Computed values

- interface of Mg0.875Zn0.125Se with MgSe0.75S0.25 grown on InP(001): HSE06 with spin–orbit coupling conduction band offset of MgSe0.75S0.25 with respect to Mg0.875Zn0.125Se 0.128 eV, valence band offset of Mg0.875Zn0.125Se with respect to MgSe0.75S0.25 0.199 eV, computed Eg(Zn0.125Mg0.875Se) 3.30 eV, computed Eg(MgS0.25Se0.75) 3.62 eV
- Be on InP(001): r²SCAN with HSE06 band edges (remark: this method failed a lab check: a barrier's change between two contacts on one III–V crystal; this method failed a lab check: a barrier's change between two nitrides or other such compounds on Si or Ge) φBn 0.0789 eV, φBp 1.26 eV
- interface of Ga0.75In0.25Sb with Ga0.1875Al0.8125Sb grown on In0.9375Ga0.0625As(001): HSE06 with spin–orbit coupling conduction band offset of Ga0.1875Al0.8125Sb with respect to Ga0.75In0.25Sb 0.428 eV, valence band offset of Ga0.75In0.25Sb with respect to Ga0.1875Al0.8125Sb 0.438 eV, computed Eg(In0.25Ga0.75Sb) 0.426 eV, computed Eg(Al0.8125Ga0.1875Sb) 1.29 eV
- P6_3/mmc C(0001) on top of P4_2/n Ag4SiO4(101): r²SCAN+rVV10 (remark: this method failed a lab check: work of separation) work of separation per unit area 0.484 J/m^2
- P-3m1 SrMg2Bi2(0001) on F-43m InP(111)B: r²SCAN+rVV10 work of separation per unit area 1.18 J/m^2, shortest interatomic distance across the interface 2.52 Å, interface dipole Δ -1.01 eV
- P6_3/mmc ZrNi3(10-11) on top of P4_2/mnm TaO2(100): r²SCAN+rVV10 work of separation per unit area 2.57 J/m^2, shortest interatomic distance across the interface 1.93 Å, contact potential across the interface -0.827 eV
- Pm-3m TmIn3(100) on top of Fm-3m SrSe(100): r²SCAN+rVV10 shortest interatomic distance across the interface 2.89 Å, interface dipole Δ 1.23 eV
- R-3c AlF3(11-20) on top of Fd-3m Ge(110), coincidence cell 2: r²SCAN+rVV10 work of separation per unit area 0.605 J/m^2, shortest interatomic distance across the interface 2.05 Å, interface dipole Δ 1.81 eV
- La solute in Cu at 550 K: r²SCAN grain boundary segregation free energy -1.92 eV, minimum segregation energy -2.42 eV, solute relaxation volume 22.4 Å^3
- Ta2O5(110) with a Re(0001) overlayer: r²SCAN+rVV10 interlayer distance at the interface 1.94 Å
- I4/mmm TiAl3(112) on top of I4_1/a CaMoO4(001): r²SCAN+rVV10 (remark: this method failed a lab check: work of separation) work of separation per unit area 1.66 J/m^2
- film of Fd-3m YPt2(110) on I-42d AgAlTe2(110): r²SCAN+rVV10 with HSE06 band edges (remark: this method failed a lab check: a barrier's change between two metals on one substrate) φBn 1.13 eV, φBp 0.835 eV
- Fm-3m RbBr(110) on top of Ia-3 Sc2O3(110): r²SCAN+rVV10 work of separation per unit area 0.530 J/m^2, shortest interatomic distance across the interface 2.71 Å, interface dipole Δ -0.355 eV
- Pmn2_1 Ag3PS4(110) on top of Fdd2 TiP2S6(110): r²SCAN+rVV10 work of separation per unit area 0.191 J/m^2, shortest interatomic distance across the interface 2.49 Å, interface dipole Δ -0.00777 eV
- C2/m TaTe2(20-1) on P63/mmc Ru(0001), fit 2: r²SCAN+rVV10 work of separation per unit area 1.75 J/m^2, shortest interatomic distance across the interface 2.61 Å, contact potential across the interface -0.212 eV
- Zn(0001) on SrMoO4(112) (scheelite structure): r²SCAN+rVV10 (remark: this method failed a lab check: a work of adhesion's change between two substrates) interface separation energy 0.440 J/m^2, effective work of adhesion min(W_sep, 2γ_metal) 0.439 J/m^2, wetting angle 104 °
- Y2ZrN3 (10-13) (space group P-3m1): r²SCAN specific surface energy 1.62 J/m^2
- I4_1/amd Sn(100) on top of Pnnm CuSe2(010): r²SCAN+rVV10 work of separation per unit area 0.710 J/m^2, shortest interatomic distance across the interface 2.76 Å, contact potential across the interface -1.15 eV
- Cmcm SnSe(010) on Cmce Ba2PdF6(100): r²SCAN+rVV10 work of separation per unit area 0.414 J/m^2, shortest interatomic distance across the interface 2.40 Å, interface dipole Δ -0.0764 eV
- P6_3/mmc Ti(0001) on top of Pmn2_1 Ag3AsS4(010): r²SCAN+rVV10 (remark: this method failed a lab check: work of separation) work of separation per unit area 3.65 J/m^2
- P6_3/mmc InGaO3(11-20) on top of F-43m InP(100), coincidence cell 2: r²SCAN+rVV10 work of separation per unit area 1.37 J/m^2, shortest interatomic distance across the interface 2.12 Å, interface dipole Δ -0.116 eV
- Fm-3m KCl(100) on top of C2/c SrGa4O7(001): r²SCAN+rVV10 work of separation per unit area 0.435 J/m^2, shortest interatomic distance across the interface 2.34 Å, interface dipole Δ -1.85 eV
- 2D heterostructure PtO2/WSeTe: r²SCAN+rVV10 (remark: unreliable, as it has next to no gap) adhesion energy 18.2 meV Å⁻², van der Waals gap 3.17 Å
- R-3m RbHoSe2(10-14) on Fm-3m BaF2(110), fit 2: r²SCAN+rVV10 work of separation per unit area 0.693 J/m^2, shortest interatomic distance across the interface 2.23 Å, interface dipole Δ 1.79 eV